Relaxed structures from a DFT study of interstitial Ag at the Cd core of the Frank partial of interstitial type in CdTe (F-43m)

They can include metastable forms and reference structures, such as a clean host or a free molecule. Learned potentials proposed many of the starting structures, and made any amorphous part.

The defect in the dipole's cell (AgCd312Te312, net moment 0.5 μB), relaxed in r2SCAN:
625
Lattice="24.1519 -24.6526 0.0031 23.9229 24.6526 -0.1369 0 0 18.5481" pbc="T T T"
Cd 41.698 2.246 -0.073
Te 25.316 3.314 -0.056
Te 33.572 3.435 -0.1
Cd 28.038 4.235 -0.06
Te 41.403 5.046 -0.126
Cd 35.913 5.149 -0.1
Te 19.863 7.139 -0.06
Te 28.044 7.093 -0.084
Cd 22.586 8.013 -0.072
Cd 30.711 8.125 -0.099
Cd 38.498 9.31 -0.127
Te 22.67 10.867 -0.088
Te 30.758 10.996 -0.11
Te 14.635 11.636 -0.053
Cd 25.364 11.794 -0.098
Cd 17.41 12.189 -0.069
Cd 33.294 12.325 -0.119
Te 25.411 14.638 -0.113
Te 17.383 15.02 -0.086
Cd 28.071 15.632 -0.118
Te 28.07 18.469 -0.131
Cd 27.926 -18.435 -0.023
Te 27.926 -15.618 -0.022
Cd 30.617 -14.766 -0.018
Cd 22.64 -14.656 -0.021
Te 14.688 -12.511 0.017
Te 30.627 -11.95 -0.025
Te 22.639 -11.824 -0.02
Cd 33.398 -11.352 -0.027
Cd 17.258 -11.251 -0.001
Cd 25.309 -10.84 -0.026
Te 9.504 -9.488 0.011
Te 33.359 -8.501 -0.034
Te 17.361 -8.408 -0.003
Cd 12.05 -8.167 0.033
Te 25.352 -8 -0.03
Cd 36.142 -7.973 -0.036
Cd 19.939 -7.161 -0.02
Cd 28.057 -7.088 -0.032
Cd 6.761 -5.109 0.022
Te 36.091 -5.103 -0.014
Te 19.97 -4.301 -0.021
Te 28.142 -4.236 -0.039
Cd 30.892 -3.401 -0.037
Cd 22.646 -3.303 -0.032
Te 6.707 -2.289 0.005
Cd 4.045 -1.398 -0.009
Te 31.019 -0.505 -0.041
Te 22.631 -0.446 -0.039
Cd 17.053 0.311 -0.027
Cd 25.358 0.459 -0.039
Cd 33.746 0.524 -0.027
Te 17.016 3.323 0.022
Cd 19.743 4.254 -0.034
Te 11.856 8.552 0.027
Cd 14.696 8.768 -0.031
Te 12.22 -5.341 0.059
Cd 11.824 5.795 0.299
Cd 37.748 1.833 0.9
Te 8.072 1.551 2.016
Te 43.071 -2.346 2.142
Cd 40.429 -1.427 2.066
Cd 13.662 -1.04 2.097
Cd 39.883 5.724 2.145
Te 40.22 -5.787 2.202
Cd 42.975 -5.157 2.194
Te 16.007 -4.685 2.241
Cd 8.053 -1.247 2.235
Te 40.282 1.369 2.178
Cd 5.369 2.387 2.189
Cd 45.547 2.401 2.166
Te 29.462 3.301 2.248
Te 12.859 4.105 2.239
Cd 32.146 4.315 2.243
Te 37.382 4.367 2.175
Te 23.959 7.08 2.247
Te 32.099 7.212 2.221
Cd 26.664 8.019 2.235
Cd 34.555 8.697 2.212
Te 26.725 10.87 2.22
Te 18.64 11.077 2.25
Te 34.686 11.539 2.207
Cd 21.369 11.863 2.234
Cd 29.387 11.9 2.211
Te 21.406 14.7 2.217
Te 29.449 14.753 2.199
Cd 24.096 15.6 2.208
Cd 16.079 16.046 2.226
Cd 32.039 15.954 2.199
Te 24.102 18.433 2.192
Cd 26.754 19.412 2.19
Cd 24.127 23.218 2.175
Te 24.239 -23.264 2.29
Te 21.4 -19.441 2.308
Cd 24.024 -18.417 2.302
Te 16.001 -16.104 2.311
Te 31.922 -15.758 2.287
Te 23.969 -15.593 2.299
Cd 18.595 -14.922 2.308
Cd 26.627 -14.622 2.291
Te 34.687 -12.361 2.313
Te 18.653 -12.086 2.309
Cd 13.289 -11.753 2.345
Te 26.643 -11.793 2.292
Cd 21.263 -10.93 2.297
Cd 29.346 -10.911 2.288
Te 37.431 -9.071 2.274
Te 21.313 -8.083 2.294
Te 29.39 -8.074 2.283
Cd 15.943 -7.541 2.285
Cd 32.145 -7.324 2.275
Cd 23.983 -7.078 2.287
Te 8.219 -5.868 2.316
Te 32.212 -4.448 2.277
Te 24.04 -4.227 2.278
Cd 35 -3.739 2.292
Cd 18.562 -3.397 2.298
Cd 26.748 -3.308 2.273
Te 2.841 -2.405 2.33
Te 35.16 -0.774 2.298
Te 18.508 -0.512 2.295
Te 26.796 -0.453 2.263
Cd 29.54 0.428 2.251
Cd 21.213 0.471 2.274
Te 21.166 3.334 2.28
Cd 23.905 4.226 2.264
Cd 15.647 4.586 2.264
Te 5.046 5.199 2.278
Cd 7.694 6.088 2.283
Te 15.838 7.504 2.276
Cd 18.59 8.218 2.26
Cd 13.345 12.721 2.269
Te 13.427 -8.916 2.369
Cd 10.794 -4.606 2.372
Cd 10.537 9.469 2.378
Te 10.866 -1.768 2.468
Cd 11.782 5.469 4.449
Cd 38.919 -4.822 4.54
Te 39.043 -2.025 4.451
Cd 44.36 -1.419 4.46
Cd 37.029 0.056 4.46
Te 4.008 1.437 4.497
Te 44.269 1.392 4.452
Cd 41.624 2.321 4.475
Cd 8.976 2.356 4.542
Cd 35.895 4.983 4.524
Te 41.37 5.104 4.467
Te 35.989 7.857 4.489
Cd 30.713 8.122 4.541
Cd 38.494 9.26 4.492
Te 30.757 10.993 4.53
Cd 25.368 11.799 4.538
Cd 33.293 12.323 4.531
Te 25.422 14.644 4.525
Te 17.363 15.002 4.545
Cd 28.082 15.644 4.517
Cd 20.109 15.699 4.534
Te 20.12 18.52 4.51
Te 28.1 18.485 4.501
Cd 22.801 19.414 4.507
Te 22.84 22.245 4.482
Cd 25.513 -22.245 4.576
Te 25.301 -19.42 4.614
Cd 20.075 -18.52 4.622
Cd 27.938 -18.444 4.601
Te 20.006 -15.71 4.628
Te 27.921 -15.625 4.602
Cd 30.607 -14.766 4.585
Cd 22.637 -14.652 4.617
Te 14.701 -12.552 4.642
Te 30.627 -11.949 4.602
Te 22.633 -11.823 4.618
Cd 33.389 -11.315 4.624
Cd 17.25 -11.24 4.614
Cd 25.304 -10.847 4.61
Te 33.359 -8.474 4.599
Te 17.342 -8.393 4.6
Te 25.342 -8.008 4.606
Cd 36.144 -7.957 4.585
Cd 19.933 -7.179 4.611
Cd 28.048 -7.106 4.6
Cd 6.792 -5.078 4.612
Te 36.096 -5.082 4.594
Te 19.977 -4.318 4.596
Te 28.111 -4.256 4.595
Cd 14.689 -3.942 4.633
Cd 30.856 -3.437 4.586
Cd 22.65 -3.306 4.592
Te 6.825 -2.248 4.58
Cd 4.141 -1.382 4.625
Te 30.91 -0.546 4.587
Te 22.642 -0.45 4.58
Cd 17.103 0.408 4.619
Cd 33.64 0.373 4.567
Cd 25.368 0.456 4.575
Te 25.321 3.311 4.578
Te 33.551 3.326 4.561
Te 16.97 3.362 4.581
Cd 28.044 4.228 4.562
Cd 19.725 4.253 4.589
Te 8.973 5.161 4.606
Te 19.862 7.138 4.581
Te 28.046 7.088 4.551
Cd 22.587 8.012 4.566
Te 11.84 8.313 4.63
Cd 14.648 8.734 4.58
Te 22.676 10.866 4.553
Te 14.599 11.598 4.592
Cd 17.375 12.166 4.562
Te 9.501 -9.489 4.663
Cd 12.025 -8.123 4.686
Te 14.583 -1.085 4.683
Te 12.134 -5.29 4.757
Te 11.718 1.757 4.945
Cd 11.555 -1.102 5.093
Cd 37.707 1.887 6.312
Cd 40.522 -1.363 6.739
Cd 42.989 -5.16 6.837
Te 43.126 -2.352 6.805
Te 7.682 1.391 6.809
Cd 45.515 2.367 6.776
Cd 40.01 5.795 6.819
Cd 34.583 8.635 6.81
Te 34.699 11.486 6.831
Cd 29.381 11.898 6.845
Te 29.441 14.75 6.838
Cd 24.095 15.604 6.84
Cd 32.02 15.971 6.834
Te 24.108 18.439 6.823
Cd 26.765 19.422 6.814
Cd 24.117 23.239 6.791
Te 24.249 -23.239 6.903
Te 21.378 -19.467 6.939
Te 29.209 -19.402 6.929
Cd 24.002 -18.438 6.925
Te 31.907 -15.711 6.917
Te 23.959 -15.613 6.932
Cd 18.61 -14.877 6.941
Cd 26.621 -14.658 6.927
Te 34.691 -12.397 6.923
Te 18.644 -12.049 6.941
Te 26.619 -11.829 6.928
Cd 29.321 -10.969 6.925
Cd 21.264 -10.921 6.937
Te 37.421 -9.056 6.91
Te 21.305 -8.076 6.933
Te 29.335 -8.135 6.921
Cd 15.971 -7.612 6.947
Cd 32.082 -7.414 6.923
Cd 23.978 -7.077 6.923
Te 40.237 -5.808 6.85
Te 16.09 -4.761 6.932
Te 32.088 -4.555 6.917
Te 24.02 -4.229 6.918
Cd 34.882 -3.98 6.947
Cd 18.605 -3.387 6.914
Cd 26.731 -3.317 6.911
Te 2.84 -2.39 6.922
Te 18.547 -0.509 6.913
Te 26.756 -0.462 6.905
Cd 29.492 0.424 6.894
Cd 21.237 0.474 6.894
Te 40.491 1.433 6.865
Cd 5.082 2.443 6.888
Te 21.157 3.336 6.905
Te 29.439 3.293 6.887
Cd 23.896 4.224 6.89
Cd 32.128 4.282 6.874
Te 37.414 4.611 6.902
Cd 7.718 6.151 6.912
Te 23.96 7.077 6.882
Te 32.104 7.183 6.854
Te 15.815 7.489 6.912
Cd 26.663 8.015 6.866
Cd 18.585 8.218 6.897
Cd 10.541 9.413 6.919
Te 26.722 10.866 6.856
Te 18.632 11.077 6.883
Cd 21.364 11.864 6.868
Cd 13.337 12.735 6.91
Te 21.403 14.705 6.855
Cd 16.075 16.023 6.866
Te 16.014 -16.048 6.963
Cd 13.292 -11.786 6.955
Te 13.439 -8.951 6.976
Te 8.16 -5.853 6.961
Cd 8.076 -1.422 6.964
Te 34.659 -1.055 6.989
Cd 15.912 4.539 6.973
Cd 10.693 -4.531 7.091
Te 12.981 4.72 7.104
Te 10.75 -1.762 7.608
Te 12.019 2.136 7.653
Cd 36.928 -0.198 8.429
Te 14.539 -0.919 8.823
Cd 9.223 2.518 8.813
Te 39.009 -2.034 9.039
Cd 38.877 -4.844 9.144
Cd 44.375 -1.432 9.148
Te 44.325 1.384 9.142
Cd 38.491 9.285 9.142
Cd 33.293 12.318 9.134
Te 28.069 18.471 9.142
Cd 22.816 19.421 9.142
Te 22.861 22.252 9.123
Cd 25.457 -22.231 9.244
Te 25.288 -19.409 9.246
Cd 27.927 -18.437 9.248
Te 30.627 -11.954 9.248
Cd 33.398 -11.358 9.247
Cd 25.301 -10.854 9.247
Te 33.355 -8.507 9.237
Te 25.331 -8.017 9.244
Cd 36.134 -7.969 9.239
Cd 28.035 -7.12 9.241
Te 28.086 -4.272 9.235
Cd 14.666 -3.763 9.161
Cd 30.827 -3.449 9.237
Cd 22.636 -3.312 9.239
Te 22.611 -0.454 9.228
Cd 17.057 0.307 9.243
Cd 25.331 0.455 9.215
Te 3.935 1.424 9.233
Cd 41.706 2.323 9.222
Te 25.303 3.309 9.212
Te 33.521 3.283 9.2
Cd 28.024 4.228 9.199
Cd 19.744 4.25 9.237
Cd 35.736 5.077 9.16
Te 41.402 5.103 9.163
Te 9.054 5.258 9.223
Te 19.862 7.136 9.214
Te 28.04 7.087 9.185
Te 35.958 7.905 9.179
Cd 22.586 8.01 9.199
Cd 30.708 8.118 9.161
Cd 14.697 8.767 9.242
Te 22.67 10.864 9.187
Te 30.757 10.989 9.16
Te 14.637 11.635 9.218
Cd 25.362 11.793 9.173
Cd 17.411 12.194 9.207
Te 25.41 14.637 9.16
Te 17.381 15.027 9.19
Cd 28.068 15.634 9.153
Cd 20.125 15.722 9.175
Te 20.128 18.545 9.165
Cd 20.106 -18.507 9.266
Te 20.005 -15.702 9.26
Te 27.925 -15.62 9.251
Cd 30.617 -14.769 9.255
Cd 22.641 -14.657 9.252
Te 14.678 -12.531 9.293
Te 22.631 -11.828 9.254
Cd 17.246 -11.261 9.271
Te 9.506 -9.496 9.276
Te 17.354 -8.417 9.271
Cd 12.052 -8.173 9.3
Cd 19.931 -7.168 9.253
Te 12.223 -5.346 9.329
Cd 6.759 -5.106 9.294
Te 36.066 -5.092 9.286
Te 19.96 -4.308 9.252
Te 6.704 -2.287 9.28
Cd 4.041 -1.396 9.27
Te 30.8 -0.559 9.263
Cd 33.527 0.259 9.346
Te 17.016 3.32 9.295
Te 11.857 8.554 9.3
Cd 37.736 2.093 9.65
Cd 11.824 5.797 9.573
Te 8.078 1.551 11.288
Te 42.991 -2.303 11.436
Cd 40.351 -1.327 11.413
Cd 13.669 -1.04 11.369
Cd 45.57 2.405 11.441
Te 37.434 -9.078 11.539
Te 40.204 -5.777 11.484
Cd 42.955 -5.124 11.47
Te 16.005 -4.687 11.516
Te 32.175 -4.472 11.545
Cd 8.058 -1.246 11.506
Te 40.155 1.465 11.46
Cd 5.375 2.389 11.458
Te 29.421 3.3 11.525
Te 12.859 4.106 11.512
Cd 23.9 4.22 11.538
Cd 32.111 4.293 11.497
Te 37.384 4.395 11.494
Cd 15.649 4.585 11.538
Te 5.047 5.201 11.55
Cd 39.932 5.77 11.463
Te 23.957 7.075 11.519
Te 32.081 7.194 11.489
Te 15.84 7.503 11.549
Cd 26.66 8.016 11.503
Cd 18.591 8.218 11.534
Cd 34.513 8.711 11.466
Te 26.723 10.867 11.49
Te 18.64 11.079 11.524
Te 34.676 11.545 11.471
Cd 21.37 11.865 11.508
Cd 29.384 11.901 11.475
Cd 13.346 12.714 11.54
Te 21.406 14.704 11.492
Te 29.45 14.754 11.468
Cd 24.096 15.601 11.481
Cd 32.039 15.956 11.46
Cd 16.079 16.051 11.505
Te 24.103 18.435 11.464
Cd 26.756 19.412 11.464
Cd 24.116 23.215 11.456
Te 24.254 -23.265 11.563
Te 21.412 -19.441 11.582
Cd 24.037 -18.415 11.575
Te 15.991 -16.076 11.601
Te 31.922 -15.758 11.562
Te 23.97 -15.593 11.573
Cd 18.6 -14.914 11.584
Cd 26.628 -14.627 11.565
Te 34.687 -12.362 11.588
Te 18.645 -12.081 11.585
Cd 13.286 -11.755 11.617
Te 26.639 -11.799 11.566
Cd 21.257 -10.934 11.572
Cd 29.342 -10.922 11.563
Te 13.425 -8.919 11.641
Te 21.301 -8.089 11.569
Te 29.379 -8.087 11.557
Cd 15.942 -7.543 11.559
Cd 32.136 -7.346 11.55
Cd 23.971 -7.09 11.564
Te 8.222 -5.866 11.583
Cd 10.798 -4.605 11.64
Te 24.014 -4.241 11.556
Cd 34.934 -3.677 11.563
Cd 18.561 -3.4 11.574
Cd 26.721 -3.329 11.554
Te 2.832 -2.404 11.606
Te 35.119 -0.763 11.571
Te 18.506 -0.515 11.57
Te 26.702 -0.474 11.55
Cd 29.407 0.432 11.558
Cd 21.211 0.467 11.551
Te 21.162 3.33 11.555
Cd 7.695 6.088 11.556
Te 10.871 -1.767 11.737
Cd 10.537 9.468 11.652
Cd 37.782 2.132 13.364
Cd 33.504 0.323 13.702
Te 44.302 1.381 13.728
Cd 41.682 2.317 13.711
Cd 11.781 5.469 13.723
Cd 25.532 -22.24 13.845
Cd 36.14 -7.981 13.849
Te 36.079 -5.105 13.813
Cd 38.892 -4.848 13.834
Te 39.029 -2.038 13.8
Cd 44.33 -1.436 13.752
Te 4.022 1.436 13.768
Cd 8.975 2.356 13.817
Te 33.516 3.315 13.818
Cd 28.025 4.233 13.847
Cd 35.744 5.105 13.821
Te 41.399 5.098 13.761
Te 28.034 7.092 13.825
Te 35.954 7.927 13.764
Cd 22.589 8.01 13.84
Cd 30.696 8.13 13.805
Cd 38.501 9.279 13.796
Te 22.678 10.864 13.824
Te 30.751 11 13.797
Cd 25.371 11.797 13.811
Cd 17.376 12.17 13.835
Cd 33.279 12.342 13.791
Te 25.426 14.642 13.795
Te 17.362 15.007 13.822
Cd 28.086 15.642 13.789
Cd 20.106 15.709 13.804
Te 20.114 18.534 13.773
Te 28.106 18.483 13.772
Cd 22.801 19.412 13.78
Te 22.817 22.244 13.758
Te 25.307 -19.417 13.889
Cd 20.103 -18.51 13.898
Cd 27.944 -18.443 13.876
Te 20.009 -15.705 13.902
Te 27.922 -15.624 13.878
Cd 30.609 -14.768 13.861
Cd 22.643 -14.651 13.892
Te 14.693 -12.538 13.924
Te 30.625 -11.951 13.879
Te 22.632 -11.822 13.892
Cd 33.387 -11.322 13.902
Cd 17.249 -11.236 13.895
Cd 25.304 -10.85 13.885
Te 9.496 -9.474 13.93
Te 33.354 -8.481 13.877
Te 17.338 -8.391 13.878
Te 25.337 -8.012 13.881
Cd 19.93 -7.179 13.89
Cd 28.042 -7.114 13.875
Cd 6.798 -5.081 13.883
Te 19.972 -4.319 13.875
Te 28.095 -4.265 13.872
Cd 14.689 -3.94 13.908
Cd 30.84 -3.457 13.858
Cd 22.645 -3.31 13.877
Te 6.833 -2.25 13.85
Cd 4.149 -1.383 13.892
Te 30.814 -0.561 13.858
Te 22.625 -0.454 13.868
Cd 17.105 0.409 13.895
Cd 25.346 0.457 13.888
Te 25.308 3.311 13.86
Te 16.97 3.362 13.857
Cd 19.726 4.252 13.865
Te 8.973 5.161 13.88
Te 19.863 7.137 13.854
Te 11.841 8.313 13.905
Cd 14.65 8.732 13.854
Te 14.601 11.596 13.865
Cd 12.025 -8.118 13.957
Te 12.134 -5.285 14.03
Te 14.585 -1.082 13.957
Te 11.718 1.758 14.219
Cd 36.868 -0.275 14.287
Cd 11.556 -1.101 14.363
Cd 45.547 2.38 16.05
Te 40.234 -5.805 16.136
Cd 42.987 -5.163 16.109
Te 43.091 -2.352 16.099
Te 34.776 -1.066 16.078
Te 7.683 1.39 16.084
Te 40.493 1.406 16.078
Cd 32.113 4.316 16.134
Te 37.404 4.591 16.069
Cd 39.999 5.775 16.107
Te 32.089 7.212 16.119
Cd 26.663 8.018 16.147
Cd 34.544 8.694 16.094
Te 26.723 10.869 16.132
Te 34.681 11.535 16.1
Cd 21.365 11.863 16.138
Cd 29.384 11.899 16.121
Te 21.405 14.704 16.118
Te 29.443 14.751 16.112
Cd 24.099 15.599 16.111
Cd 16.073 16.027 16.147
Cd 32.022 15.971 16.112
Te 24.114 18.434 16.09
Cd 26.77 19.419 16.085
Cd 24.129 23.239 16.05
Te 24.273 -23.24 16.169
Te 21.391 -19.459 16.217
Te 29.209 -19.402 16.207
Cd 24.014 -18.431 16.203
Te 16.02 -16.063 16.245
Te 31.908 -15.712 16.193
Te 23.964 -15.607 16.208
Cd 18.611 -14.881 16.22
Cd 26.626 -14.65 16.203
Te 34.691 -12.398 16.199
Te 18.648 -12.051 16.216
Cd 13.287 -11.767 16.239
Te 26.625 -11.821 16.203
Cd 29.326 -10.958 16.201
Cd 21.267 -10.92 16.213
Te 37.421 -9.061 16.179
Te 21.311 -8.074 16.209
Te 29.346 -8.122 16.196
Cd 15.971 -7.604 16.225
Cd 32.093 -7.397 16.202
Cd 23.984 -7.072 16.201
Te 8.162 -5.853 16.237
Te 16.089 -4.754 16.209
Te 32.118 -4.534 16.184
Te 24.032 -4.223 16.198
Cd 34.926 -4.01 16.176
Cd 18.605 -3.383 16.193
Cd 26.744 -3.308 16.199
Te 2.85 -2.394 16.187
Cd 8.078 -1.423 16.237
Cd 40.467 -1.399 16.158
Te 18.545 -0.506 16.194
Te 26.781 -0.453 16.198
Cd 29.523 0.436 16.231
Cd 21.234 0.476 16.185
Cd 5.083 2.443 16.166
Te 21.156 3.339 16.185
Te 29.438 3.303 16.164
Cd 23.895 4.227 16.177
Cd 15.911 4.54 16.247
Cd 7.718 6.15 16.188
Te 23.96 7.08 16.159
Te 15.816 7.49 16.187
Cd 18.586 8.218 16.17
Cd 10.541 9.412 16.194
Te 18.633 11.076 16.154
Cd 13.338 12.731 16.182
Te 13.435 -8.935 16.253
Cd 10.693 -4.529 16.366
Te 12.981 4.719 16.378
Cd 37.701 1.802 16.52
Te 10.752 -1.76 16.88
Te 12.019 2.135 16.927
Te 14.535 -0.915 18.1
Ag 36.59 -0.2 18.088
Cd 9.223 2.516 18.089
Cd 38.914 -4.764 18.43
Cd 14.663 -3.759 18.438
Te 38.851 -1.974 18.364
Cd 44.417 -1.431 18.401
Te 44.349 1.381 18.389
Te 35.961 7.98 18.421
Cd 20.13 15.709 18.442
Te 20.137 18.528 18.425
Cd 22.822 19.412 18.411
Te 22.893 22.242 18.384
Cd 25.456 -22.232 18.525
Te 25.288 -19.409 18.526
Cd 20.081 -18.52 18.538
Te 20.007 -15.711 18.534
Te 3.935 1.422 18.509
Te 9.054 5.256 18.498
